Relaxed structures from a DFT study of a free-standing (100) film of 6 cation layers cut from polar orthorhombic (Pca21) HfO2; polar axis c, 1×2 cell, bare, doped with 2 Sm for Hf and 1 O vacancy per 51 Å² cell

They can include metastable forms, forms that only their symmetry keeps from distorting, and reference structures, such as a clean host or a free molecule. Many lattices were held, and may come from another functional. Learned potentials proposed many of the starting structures, and made any amorphous part.

A film (22 Hf, 47 O and 2 Sm atoms), relaxed in r2SCAN+rVV10:
71
Lattice="5.0147 0 0 0 10.0762 0 0 0 29.4" pbc="T T F"
O 2.485 2.423 7.021
O 2.48 7.452 7.022
O 0.034 0.075 7.21
O 0.031 5.111 7.22
Hf 1.298 3.697 7.959
Hf 1.296 8.735 7.953
Hf 3.722 1.248 8.132
Hf 3.719 6.285 8.138
O 4.797 2.8 8.835
O 4.792 7.842 8.826
O 2.407 4.961 9.073
O 2.41 9.999 9.058
O 2.385 2.458 9.605
O 2.382 7.496 9.608
O 4.763 0.362 9.929
O 4.762 5.404 9.941
Hf 3.7 3.723 10.54
Hf 3.7 8.761 10.535
Hf 1.311 1.227 10.847
Hf 1.317 6.261 10.855
O 0.314 2.957 11.45
O 0.311 7.988 11.442
O 2.673 4.985 11.838
O 2.664 10.024 11.817
O 2.691 2.477 12.165
O 2.69 7.511 12.175
O 0.315 0.458 12.599
O 0.325 5.503 12.617
Hf 1.345 3.731 13.169
Hf 1.336 8.765 13.162
Hf 3.68 1.219 13.484
Hf 3.69 6.263 13.501
O 4.697 2.991 14.064
O 4.68 8.042 14.053
O 2.344 4.997 14.52
O 2.332 10.034 14.477
O 2.319 2.482 14.753
O 2.309 7.514 14.775
O 4.679 0.487 15.238
O 4.705 5.533 15.256
Hf 3.695 3.753 15.783
Hf 3.674 8.768 15.779
Hf 1.305 1.253 16.101
Hf 1.355 6.248 16.156
O 0.329 3.023 16.716
O 0.338 8.032 16.69
O 2.652 10.058 17.058
O 2.725 5.02 17.164
O 2.713 2.524 17.326
O 2.778 7.527 17.389
O 0.294 0.436 17.883
O 0.362 5.589 17.942
Hf 1.362 8.745 18.351
Hf 1.431 3.82 18.468
Hf 3.658 1.299 18.631
Hf 3.7 6.28 18.903
O 4.901 2.844 19.384
O 2.304 0.048 19.537
O 4.849 8.11 19.636
O 2.429 5.007 19.802
O 2.392 2.487 19.877
O 2.369 7.637 19.94
O 4.745 5.528 20.607
O 4.321 0.767 20.775
Hf 1.194 1.28 21.04
Hf 3.436 9.025 21.053
Sm 3.852 3.634 21.203
Sm 0.936 6.996 21.555
O 1.762 9.66 22.004
O 0.864 2.838 22.15
O 4.07 7.755 22.379

A film (22 Hf, 47 O and 2 Sm atoms), relaxed in r2SCAN+rVV10:
71
Lattice="5.0147 0 0 0 10.0762 0 0 0 29.4" pbc="T T F"
O 2.462 2.444 7.005
O 2.477 7.507 7.025
O 0.013 0.104 7.212
O 0.022 5.154 7.193
Hf 1.282 3.733 7.936
Hf 1.283 8.777 7.96
Hf 3.702 1.285 8.125
Hf 3.717 6.324 8.125
O 4.775 2.84 8.809
O 4.794 7.871 8.847
O 2.407 4.995 9.026
O 2.393 10.039 9.071
O 2.362 2.497 9.589
O 2.38 7.534 9.617
O 4.751 0.4 9.931
O 4.761 5.429 9.912
Hf 3.681 3.762 10.518
Hf 3.689 8.805 10.542
Hf 1.305 1.262 10.843
Hf 1.286 6.311 10.844
O 0.291 2.98 11.432
O 0.285 8.029 11.472
O 2.635 5.029 11.78
O 2.658 10.066 11.832
O 2.686 2.517 12.148
O 2.668 7.561 12.197
O 0.307 0.496 12.609
O 0.285 5.526 12.586
Hf 1.324 3.772 13.136
Hf 1.329 8.811 13.185
Hf 3.67 1.263 13.485
Hf 3.685 6.316 13.495
O 4.676 3.033 14.067
O 4.714 8.056 14.112
O 2.355 5.035 14.431
O 2.329 10.07 14.503
O 2.264 2.527 14.714
O 2.339 7.552 14.831
O 4.674 0.5 15.238
O 4.712 5.575 15.24
Hf 3.621 3.835 15.722
Hf 3.707 8.796 15.849
Hf 1.331 1.222 16.073
Hf 1.258 6.422 16.21
O 0.109 2.872 16.796
O 0.354 8.161 16.806
O 2.747 0.07 17.089
O 2.595 5.097 17.076
O 2.607 2.607 17.197
O 2.735 7.632 17.525
O 0.18 5.459 17.845
O 0.499 0.568 17.944
Hf 1.305 3.785 18.328
Hf 3.797 1.504 18.449
Hf 1.574 9.037 18.698
Hf 3.646 6.304 18.819
O 0.101 7.712 19.46
O 3.159 0.013 19.592
O 4.878 2.912 19.559
O 2.225 5.075 19.623
O 2.355 2.519 19.71
O 2.603 7.663 20.2
O 0.771 9.965 20.552
O 4.418 5.457 20.695
Hf 4.209 8.782 20.876
Hf 3.429 3.75 20.965
Sm 1.064 1.851 21.535
Sm 1.262 6.271 21.498
O 3.976 2.162 22.057
O 1.799 4.074 22.083
O 4.863 7.792 22.395

A film (22 Hf, 47 O and 2 Sm atoms), relaxed in r2SCAN+rVV10:
71
Lattice="5.0147 0 0 0 10.0762 0 0 0 29.3" pbc="T T F"
O 2.49 2.444 7.022
O 2.485 7.471 7.01
O 0.039 0.098 7.206
O 0.036 5.129 7.212
Hf 1.303 8.754 7.944
Hf 1.302 3.719 7.957
Hf 3.729 1.269 8.131
Hf 3.724 6.307 8.128
O 4.804 2.821 8.835
O 4.796 7.864 8.816
O 2.411 4.984 9.069
O 2.416 10.019 9.05
O 2.393 2.48 9.609
O 2.386 7.518 9.593
O 4.769 0.385 9.926
O 4.767 5.425 9.931
Hf 3.708 3.747 10.537
Hf 3.703 8.782 10.526
Hf 1.312 1.251 10.848
Hf 1.327 6.282 10.842
O 0.317 8.008 11.43
O 0.317 2.98 11.452
O 2.683 5.009 11.833
O 2.667 10.048 11.813
O 2.691 2.501 12.18
O 2.698 7.535 12.151
O 0.315 0.48 12.596
O 0.337 5.522 12.604
Hf 1.341 8.787 13.149
Hf 1.348 3.752 13.173
Hf 3.683 1.238 13.49
Hf 3.697 6.283 13.48
O 4.682 8.065 14.039
O 4.711 3.002 14.069
O 2.356 5.013 14.511
O 2.33 10.057 14.483
O 2.312 7.54 14.733
O 2.339 2.498 14.791
O 4.683 0.513 15.236
O 4.71 5.533 15.221
Hf 3.719 3.755 15.794
Hf 3.667 8.8 15.764
Hf 1.296 1.273 16.137
Hf 1.37 6.257 16.1
O 0.367 3.06 16.719
O 0.315 8.016 16.658
O 2.75 5.032 17.145
O 2.628 10.067 17.092
O 2.757 7.547 17.316
O 2.728 2.523 17.432
O 0.224 0.432 17.852
O 0.4 5.569 17.854
Hf 1.321 8.751 18.336
Hf 1.46 3.853 18.467
Hf 3.611 1.2 18.749
Hf 3.74 6.333 18.767
O 4.943 2.794 19.36
O 4.776 8.042 19.518
O 2.186 0.019 19.608
O 2.561 5.019 19.767
O 2.291 7.552 19.832
O 2.448 2.571 20.075
O 4.946 5.416 20.376
O 4.308 0.551 20.722
Hf 3.979 3.75 20.793
Hf 3.392 8.856 20.993
Sm 1.191 1.256 21.461
Sm 1.002 6.918 21.616
O 1.708 9.166 22.071
O 3.999 7.443 22.224
O 4.927 2.983 22.29

A film (22 Hf, 47 O and 2 Sm atoms), relaxed in r2SCAN+rVV10:
71
Lattice="5.0147 0 0 0 10.0762 0 0 0 29.5" pbc="T T F"
O 4.82 1.045 7.005
O 4.814 6.073 6.99
O 2.278 3.359 7.243
O 2.277 8.401 7.229
Hf 1.055 4.844 7.905
Hf 1.06 9.883 7.908
Hf 3.601 7.217 8.14
Hf 3.601 2.177 8.157
O 4.835 3.621 8.767
O 4.831 8.662 8.753
O 2.51 0.633 9.075
O 2.508 5.672 9.07
O 0.023 0.994 9.622
O 0.019 6.035 9.598
O 2.708 3.004 10.002
O 2.707 8.047 9.975
Hf 3.918 4.572 10.514
Hf 3.911 9.606 10.518
Hf 1.415 1.786 10.913
Hf 1.415 6.828 10.887
O 0.18 3.32 11.417
O 0.194 8.371 11.392
O 2.471 0.23 11.847
O 2.469 5.263 11.845
O 4.948 0.669 12.248
O 4.954 5.708 12.203
O 2.233 2.6 12.729
O 2.244 7.654 12.672
Hf 1.01 4.184 13.175
Hf 1.025 9.22 13.178
Hf 3.532 1.357 13.612
Hf 3.526 6.398 13.562
O 4.742 7.967 14.034
O 4.753 2.919 14.09
O 2.467 4.839 14.546
O 2.464 9.893 14.548
O 5 5.312 14.827
O 0 0.264 14.904
O 2.698 7.237 15.319
O 2.72 2.173 15.447
Hf 3.924 3.779 15.833
Hf 3.927 8.785 15.829
Hf 1.406 5.999 16.226
Hf 1.417 0.924 16.304
O 0.203 7.553 16.705
O 0.159 2.471 16.782
O 2.436 4.412 17.22
O 2.525 9.488 17.217
O 4.915 4.896 17.441
O 4.993 9.89 17.543
O 2.272 6.861 17.933
O 2.163 1.713 18.26
Hf 0.959 3.388 18.492
Hf 1.034 8.356 18.565
Hf 3.612 0.447 18.907
Hf 3.465 5.55 18.875
O 4.732 7.072 19.352
O 4.823 2.032 19.545
O 2.439 3.892 19.848
O 2.368 9.268 19.885
O 4.949 4.561 20.065
O 4.936 9.46 20.159
O 2.464 6.364 20.501
Sm 1.093 0.977 21.177
Hf 3.812 3.196 21.291
Sm 3.883 7.806 21.296
O 3.274 1.267 21.482
Hf 1.327 5.106 21.606
O 0.639 3.048 22.057
O 0.429 6.664 22.366
O 2.985 4.474 22.51

A film (22 Hf, 47 O and 2 Sm atoms), relaxed in r2SCAN+rVV10:
71
Lattice="5.0147 0 0 0 10.0762 0 0 0 29.4" pbc="T T F"
O 2.497 2.408 7.025
O 2.492 7.442 7.013
O 0.047 0.066 7.214
O 0.042 5.098 7.213
Hf 1.307 3.685 7.957
Hf 1.309 8.721 7.951
Hf 3.735 1.237 8.136
Hf 3.728 6.273 8.13
O 4.806 2.792 8.836
O 4.803 7.828 8.821
O 2.416 4.949 9.066
O 2.424 9.986 9.058
O 2.396 2.446 9.612
O 2.391 7.483 9.596
O 4.778 0.354 9.94
O 4.768 5.392 9.935
Hf 3.712 3.71 10.541
Hf 3.708 8.75 10.53
Hf 1.322 6.254 10.846
Hf 1.331 1.212 10.855
O 0.326 7.987 11.435
O 0.326 2.942 11.452
O 2.671 4.97 11.828
O 2.678 10.008 11.819
O 2.714 2.457 12.182
O 2.698 7.5 12.156
O 0.337 0.463 12.626
O 0.32 5.484 12.604
Hf 1.348 3.714 13.161
Hf 1.354 8.763 13.159
Hf 3.719 1.221 13.523
Hf 3.688 6.25 13.48
O 4.688 8.031 14.028
O 4.699 3.002 14.087
O 2.318 4.998 14.499
O 2.378 10.027 14.487
O 2.29 7.505 14.738
O 2.314 2.48 14.76
O 4.739 0.483 15.325
O 4.659 5.554 15.26
Hf 3.651 3.769 15.779
Hf 3.674 8.72 15.772
Hf 1.324 6.292 16.127
Hf 1.406 1.229 16.153
O 0.299 8.026 16.711
O 0.217 2.984 16.791
O 2.631 5.02 17.145
O 2.791 10.002 17.066
O 2.656 2.622 17.297
O 2.722 7.452 17.348
O 0.274 5.511 17.92
O 0.856 0.847 18.16
Hf 1.327 3.747 18.42
Sm 1.301 8.785 18.593
Sm 3.775 1.292 18.66
Hf 3.636 6.249 18.73
O 4.334 8.079 19.404
O 4.943 2.985 19.714
O 2.275 5.084 19.737
O 2.405 2.558 20.159
O 4.807 0.224 20.534
O 2.199 7.614 20.505
O 4.632 5.5 20.571
Hf 0.977 1.603 21.239
Hf 3.593 3.894 21.209
Hf 3.74 8.766 21.266
Hf 1.178 6.242 21.492
O 2.33 0.144 21.661
O 4.792 2.739 22.324
O 4.949 7.628 22.326
O 2.306 4.9 22.387

A film (22 Hf, 47 O and 2 Sm atoms), relaxed in r2SCAN+rVV10:
71
Lattice="5.0147 0 0 0 10.0762 0 0 0 29.5" pbc="T T F"
O 2.457 2.389 7.005
O 2.457 7.421 7.003
O 0.008 0.043 7.194
O 0.006 5.078 7.201
Hf 1.271 3.664 7.943
Hf 1.272 8.703 7.935
Hf 3.697 1.216 8.115
Hf 3.694 6.253 8.119
O 4.767 2.77 8.819
O 4.77 7.808 8.807
O 2.385 9.967 9.042
O 2.38 4.93 9.055
O 2.354 2.429 9.588
O 2.362 7.463 9.588
O 4.738 0.331 9.912
O 4.736 5.371 9.922
Hf 3.67 3.691 10.523
Hf 3.68 8.728 10.517
Hf 1.289 1.192 10.83
Hf 1.292 6.231 10.834
O 0.277 2.914 11.438
O 0.302 7.967 11.414
O 2.641 4.95 11.823
O 2.642 9.991 11.797
O 2.66 2.443 12.146
O 2.676 7.476 12.156
O 0.292 0.428 12.589
O 0.291 5.467 12.588
Hf 1.301 3.694 13.15
Hf 1.327 8.739 13.137
Hf 3.666 1.204 13.473
Hf 3.661 6.211 13.484
O 4.687 7.98 14.019
O 4.64 2.982 14.057
O 2.282 4.974 14.501
O 2.326 10.008 14.464
O 2.244 2.454 14.717
O 2.309 7.492 14.75
O 4.665 0.459 15.239
O 4.656 5.499 15.252
Hf 3.683 8.742 15.729
Hf 3.599 3.692 15.783
Hf 1.331 1.194 16.121
Hf 1.309 6.259 16.099
O 0.333 8.091 16.663
O 0.12 2.859 16.788
O 2.692 5.026 17.15
O 2.689 9.93 17.064
O 2.618 2.483 17.257
O 2.672 7.495 17.423
O 0.326 5.691 17.861
O 0.586 0.51 17.98
Hf 1.324 8.741 18.442
Sm 1.289 3.781 18.546
Sm 3.665 1.131 18.676
Hf 3.676 6.308 18.719
O 4.681 7.996 19.353
O 2.62 5.009 19.88
O 2.313 9.909 19.86
O 2.323 7.456 20.205
O 2.551 2.454 20.389
O 5.014 4.967 20.388
O 4.81 0.216 20.695
Hf 3.682 8.749 21.201
Hf 1.295 6.145 21.336
Hf 1.409 1.039 21.4
Hf 3.629 3.87 21.389
O 0.103 2.612 21.892
O 4.909 7.383 22.043
O 2.482 9.84 22.437
O 2.46 5.027 22.497

A film (22 Hf, 47 O and 2 Sm atoms), relaxed in r2SCAN+rVV10:
71
Lattice="5.0147 0 0 0 10.0762 0 0 0 29.4" pbc="T T F"
O 2.498 2.361 7.022
O 2.492 7.391 6.994
O 0.047 0.018 7.204
O 0.041 5.045 7.195
Hf 1.305 3.639 7.948
Hf 1.311 8.671 7.936
Hf 3.738 1.187 8.129
Hf 3.73 6.224 8.11
O 4.811 2.741 8.833
O 4.802 7.778 8.807
O 2.427 9.936 9.041
O 2.419 4.902 9.051
O 2.399 2.398 9.615
O 2.387 7.437 9.572
O 4.781 0.302 9.93
O 4.774 5.338 9.91
Hf 3.717 3.666 10.531
Hf 3.702 8.701 10.515
Hf 1.325 6.204 10.823
Hf 1.324 1.168 10.851
O 0.32 7.931 11.426
O 0.32 2.89 11.454
O 2.673 4.925 11.807
O 2.668 9.962 11.802
O 2.707 7.457 12.121
O 2.712 2.413 12.196
O 0.323 0.409 12.617
O 0.319 5.428 12.57
Hf 1.351 8.712 13.131
Hf 1.348 3.674 13.157
Hf 3.724 1.185 13.527
Hf 3.694 6.203 13.457
O 4.694 7.98 14.045
O 4.737 2.925 14.112
O 2.33 4.953 14.466
O 2.363 9.996 14.472
O 2.276 7.469 14.672
O 2.334 2.442 14.791
O 4.681 5.471 15.198
O 4.734 0.422 15.339
Hf 3.612 8.717 15.724
Hf 3.678 3.709 15.815
Hf 1.344 6.197 16.073
Hf 1.38 1.239 16.181
O 0.152 7.952 16.812
O 0.137 2.805 16.896
O 2.701 5.006 17.051
O 2.742 9.985 17.093
O 2.522 7.569 17.213
O 2.583 2.597 17.346
O 0.415 5.415 17.778
O 0.838 0.624 18.223
Hf 1.252 8.766 18.335
Hf 1.373 3.815 18.5
Sm 3.811 1.336 18.709
Sm 3.725 6.413 18.684
O 4.543 8.498 19.364
O 4.965 3.056 19.724
O 2.25 5.136 19.815
O 2.173 7.889 20.142
O 2.442 2.607 20.257
O 4.725 5.569 20.652
O 4.612 0.561 20.751
Hf 3.703 8.973 21.224
Hf 3.61 4.044 21.272
Hf 0.995 1.731 21.381
Hf 1.266 6.449 21.373
O 2.211 0.179 21.839
O 4.968 7.814 22.173
O 4.865 2.977 22.406
O 2.403 5.223 22.396

A film (22 Hf, 47 O and 2 Sm atoms), relaxed in r2SCAN+rVV10:
71
Lattice="5.0147 0 0 0 10.0762 0 0 0 29.5" pbc="T T F"
O 0.039 5.316 7.002
O 2.409 7.657 7.012
O 4.827 0.144 7.11
O 2.292 2.455 7.274
Hf 1.131 8.947 7.868
Hf 1.158 3.991 7.957
Hf 3.676 6.445 7.975
Hf 3.62 1.313 8.226
O 4.858 2.778 8.783
O 2.786 4.819 8.793
O 4.897 7.801 8.821
O 2.33 9.962 9.099
O 0.269 5.2 9.705
O 2.604 7.284 9.678
O 4.774 0.235 9.803
O 2.641 2.315 10.104
Hf 3.909 3.857 10.433
Hf 3.734 8.696 10.574
Hf 1.242 1.048 10.83
Hf 1.381 6.325 10.999
O 0.206 2.731 11.464
O 0.421 8.14 11.462
O 2.659 4.846 11.718
O 2.786 10.005 11.794
O 2.727 7.464 12.314
O 0.21 5.662 12.534
O 0.67 0.56 12.745
Hf 1.416 8.78 13.342
Sm 1.247 3.769 13.359
Sm 3.711 1.225 13.577
Hf 3.734 6.29 13.751
O 4.21 3.377 13.986
O 4.736 8.097 14.166
O 2.325 5.145 14.749
O 2.264 9.977 14.778
O 2.405 7.553 14.967
O 2.216 2.472 15.066
O 4.697 0.494 15.442
O 4.751 5.555 15.394
Hf 3.605 3.769 15.957
Hf 3.692 8.84 16.008
Hf 1.371 6.304 16.323
Hf 1.333 1.185 16.361
O 0.242 2.999 16.815
O 0.349 8.074 16.852
O 2.68 5.015 17.313
O 2.711 10.041 17.364
O 2.599 2.473 17.706
O 2.675 7.522 17.667
O 0.297 5.515 18.017
O 0.299 0.445 18.087
Hf 1.253 3.775 18.604
Hf 1.301 8.785 18.655
Hf 3.667 1.213 18.982
Hf 3.678 6.238 18.961
O 4.742 2.895 19.548
O 4.75 7.919 19.554
O 2.355 4.953 19.873
O 2.361 10.003 19.914
O 2.399 7.464 20.423
O 2.418 2.409 20.482
O 4.773 5.32 20.644
O 4.771 0.285 20.688
Hf 3.708 3.759 21.362
Hf 3.705 8.797 21.367
Hf 1.279 6.205 21.528
Hf 1.287 1.158 21.568
O 0.028 2.597 22.283
O 0.022 7.619 22.275
O 2.474 4.942 22.467
O 2.468 9.944 22.498

A film (22 Hf, 47 O and 2 Sm atoms), relaxed in r2SCAN+rVV10:
71
Lattice="5.0147 0 0 0 10.0762 0 0 0 29.5" pbc="T T F"
O 4.977 5.704 6.976
O 2.406 8.015 7.036
O 0.043 0.644 7.249
O 2.504 3.055 7.375
Hf 1.228 4.505 7.953
Hf 3.714 6.854 8.03
Hf 1.275 9.344 8.024
Hf 3.796 1.818 8.309
O 0.034 3.278 8.844
O 4.798 8.327 8.78
O 2.657 5.407 9.105
O 2.498 0.417 9.165
O 0.145 5.791 9.59
O 2.453 7.944 9.618
O 4.966 0.644 9.905
O 2.965 2.732 10.199
Hf 4.109 4.348 10.599
Hf 3.814 9.126 10.58
Hf 1.451 1.536 10.847
Hf 1.524 6.621 10.881
O 0.598 3.278 11.339
O 0.388 8.305 11.405
O 2.703 5.176 11.873
O 2.979 0.447 11.967
O 2.831 7.731 12.186
O 0.178 5.723 12.266
O 0.628 1.112 12.711
Sm 1.273 3.945 13.429
Sm 1.368 9.045 13.421
Hf 3.759 6.417 13.494
Hf 3.872 1.334 13.665
O 4.104 3.277 13.747
O 4.603 8.034 14.247
O 2.528 5.34 14.707
O 2.596 0.233 14.82
O 0.004 5.334 14.997
O 5.01 0.366 15.09
O 2.28 2.644 15.217
O 2.288 7.75 15.245
Hf 3.715 3.99 15.896
Hf 3.79 8.96 15.978
Hf 1.386 1.19 16.346
Hf 1.325 6.28 16.273
O 0.01 2.703 16.715
O 5.008 7.694 16.924
O 2.358 4.734 17.24
O 2.421 9.747 17.354
O 4.922 0.081 17.726
O 4.854 5.109 17.664
O 2.229 2.12 18.019
O 2.234 7.148 18.006
Hf 0.911 3.594 18.559
Hf 0.936 8.603 18.64
Hf 3.445 0.804 18.992
Hf 3.447 5.868 18.968
O 4.667 2.364 19.502
O 4.688 7.375 19.587
O 2.283 4.418 19.841
O 2.304 9.44 19.924
O 4.811 4.745 20.423
O 4.82 9.779 20.47
O 2.491 1.783 20.703
O 2.48 6.835 20.704
Hf 3.732 3.213 21.335
Hf 3.728 8.243 21.386
Hf 1.268 0.557 21.595
Hf 1.246 5.6 21.562
O 0.033 2.036 22.259
O 0.022 7.044 22.301
O 2.5 4.359 22.46
O 2.509 9.399 22.524

A film (22 Hf, 47 O and 2 Sm atoms), relaxed in r2SCAN+rVV10:
71
Lattice="5.0147 0 0 0 10.0762 0 0 0 29.4" pbc="T T F"
O 2.374 7.465 6.994
O 2.297 2.44 7.074
O 4.885 0.061 7.2
O 4.899 5.1 7.186
Hf 1.175 8.739 7.926
Hf 1.105 3.713 8.016
Hf 3.572 1.244 8.125
Hf 3.594 6.292 8.108
O 4.733 7.786 8.85
O 4.596 2.794 8.907
O 2.297 4.982 9.039
O 2.285 9.998 9.01
O 2.319 7.507 9.579
O 2.121 2.507 9.663
O 4.622 0.372 9.897
O 4.71 5.289 9.899
Hf 3.594 8.789 10.524
Hf 3.477 3.753 10.558
Hf 1.175 6.308 10.798
Hf 1.072 1.28 10.911
O 0.257 8.072 11.403
O 4.834 2.752 11.725
O 2.499 0.013 11.76
O 2.531 5.079 11.805
O 2.642 7.599 12.146
O 2.383 2.513 12.175
O 0.139 5.7 12.512
O 0.102 0.33 12.625
Hf 1.287 8.805 13.155
Hf 3.534 1.359 13.288
Sm 1.104 3.889 13.408
Hf 3.618 6.438 13.499
O 4.677 8.078 14.095
O 2.276 0.175 14.448
O 4.931 2.098 14.655
O 2.552 5.141 14.678
O 2.192 7.592 14.765
O 2.556 2.656 14.895
O 4.954 5.318 15.149
Hf 3.719 3.894 16.011
Sm 3.625 8.919 15.962
Hf 1.347 1.589 16.106
Hf 1.377 6.313 16.182
O 0.39 7.959 16.814
O 0.409 3.199 16.874
O 2.417 0.248 17.231
O 2.747 5.172 17.247
O 4.987 0.418 17.43
O 2.707 2.665 17.584
O 2.664 7.664 17.739
O 0.318 5.529 17.91
Hf 1.172 9.017 18.42
Hf 1.3 3.922 18.654
Hf 3.661 1.234 18.762
Hf 3.751 6.349 18.862
O 4.897 2.745 19.425
O 5.013 7.804 19.516
O 2.567 9.878 19.722
O 2.654 4.919 19.815
O 0.049 0.153 20.208
O 2.548 2.363 20.338
O 0.133 5.094 20.509
O 2.746 7.317 20.569
Hf 3.92 3.65 21.237
Hf 3.985 8.737 21.226
Hf 1.466 1.043 21.347
Hf 1.52 6.101 21.517
O 0.165 2.37 22.13
O 0.277 7.569 22.201
O 2.754 9.957 22.298
O 2.717 4.787 22.406

A film (22 Hf, 47 O and 2 Sm atoms), relaxed in r2SCAN+rVV10:
71
Lattice="5.0147 0 0 0 10.0762 0 0 0 29.4" pbc="T T F"
O 2.29 2.254 6.996
O 4.998 5.123 7.129
O 2.489 7.509 7.074
O 4.892 10.017 7.311
Hf 1.137 3.616 7.881
Hf 1.227 8.684 8.03
Hf 3.699 6.247 8.12
Hf 3.568 1.189 8.151
O 4.574 2.788 8.788
O 2.431 4.84 8.75
O 4.859 7.706 9.089
O 2.298 9.949 9.127
O 2.091 2.444 9.576
O 2.396 7.447 9.675
O 4.729 5.267 9.868
O 4.61 0.396 10.012
Hf 3.413 3.775 10.447
Hf 3.568 8.821 10.627
Hf 0.991 6.487 10.81
Hf 1.103 1.322 10.951
O 2.298 5.112 11.477
O 4.819 2.78 11.623
O 0.259 8.3 11.627
O 2.56 0.076 11.858
O 2.392 2.623 12.066
O 2.641 7.65 12.341
O 4.966 5.856 12.505
O 0.345 0.599 12.986
Hf 3.574 1.572 13.281
Sm 1.114 4.074 13.253
Hf 1.379 8.955 13.321
Hf 3.726 6.67 13.768
O 4.742 8.326 14.411
O 4.761 2.712 14.46
O 2.754 0.129 14.554
O 2.459 5.334 14.647
O 2.415 2.758 14.707
O 2.244 7.772 15.053
O 4.882 5.464 15.189
Sm 1.137 1.474 15.916
Hf 3.633 3.908 15.864
Hf 3.528 8.893 16.183
Hf 1.315 6.332 16.305
O 0.152 3.202 16.928
O 0.1 7.887 16.919
O 2.308 0.039 17.218
O 2.7 5.142 17.251
O 4.771 0.239 17.493
O 2.559 2.593 17.537
O 2.532 7.65 17.728
O 0.292 5.539 17.997
Hf 1.031 8.977 18.513
Hf 1.197 3.804 18.6
Hf 3.512 1.255 18.761
Hf 3.646 6.279 18.899
O 4.746 2.738 19.475
O 4.842 7.784 19.584
O 2.37 9.961 19.735
O 2.409 4.946 19.82
O 4.879 0.143 20.25
O 2.349 2.412 20.305
O 2.529 7.373 20.53
O 4.842 5.182 20.569
Hf 3.688 3.694 21.266
Hf 3.776 8.758 21.26
Hf 1.253 1.106 21.35
Hf 1.291 6.156 21.49
O 4.96 2.415 22.154
O 0.066 7.611 22.242
O 2.531 10.006 22.299
O 2.453 4.827 22.404

A film (22 Hf, 47 O and 2 Sm atoms), relaxed in r2SCAN+rVV10:
71
Lattice="5.0147 0 0 0 10.0762 0 0 0 29.5" pbc="T T F"
O 4.912 5.681 6.988
O 4.774 0.358 7.141
O 2.232 2.767 7.186
O 2.341 7.949 7.363
Hf 1.062 4.315 7.859
Hf 1.029 9.291 8.123
Hf 3.548 1.64 8.156
Hf 3.67 6.717 8.195
O 4.79 3.091 8.705
O 2.625 5.127 8.809
O 2.468 0.142 9.176
O 4.945 8.02 9.197
O 0.092 5.467 9.563
O 4.968 0.463 9.729
O 2.602 2.539 9.928
O 2.582 7.583 10.097
Hf 3.818 4.1 10.428
Hf 3.744 9.205 10.699
Hf 1.084 6.6 10.946
Hf 1.301 1.394 10.952
O 0.095 2.912 11.424
O 2.349 5.028 11.577
O 4.606 7.767 11.901
O 2.242 9.875 11.897
O 4.83 5.214 12.051
O 4.72 0.364 12.326
O 2.259 2.358 12.636
O 1.774 7.043 12.974
Hf 1.08 3.979 13.093
Hf 3.618 6.28 13.254
Sm 0.918 9.002 13.576
Hf 3.55 1.306 13.735
O 4.853 2.782 14.126
O 2.581 4.836 14.307
O 0.018 5.251 14.632
O 3.807 7.662 14.732
O 2.478 10.018 14.88
O 4.928 0.388 15.196
O 2.636 2.418 15.345
Hf 3.943 3.878 15.744
Sm 1.566 6.279 15.933
Hf 3.909 9.015 16.255
Hf 1.416 1.228 16.412
O 0.739 8.253 16.542
O 0.251 2.871 16.855
O 2.821 4.855 17.167
O 2.688 0.001 17.457
O 0.292 5.442 17.64
O 2.922 7.523 17.586
O 0.152 0.189 17.928
O 2.418 2.311 18.061
Hf 1.208 3.82 18.551
Hf 1.425 8.684 18.559
Hf 3.776 6.092 18.801
Hf 3.697 1.12 19.075
O 4.923 7.727 19.41
O 4.914 2.684 19.571
O 2.55 4.76 19.772
O 2.401 9.837 19.94
O 0.03 5.082 20.337
O 2.559 7.284 20.291
O 4.881 0.102 20.698
O 2.719 2.137 20.789
Hf 3.962 3.586 21.346
Hf 3.84 8.585 21.303
Hf 1.468 6.013 21.379
Hf 1.435 0.911 21.641
O 0.155 7.354 22.138
O 0.263 2.458 22.316
O 2.738 4.87 22.361
O 2.597 9.62 22.512
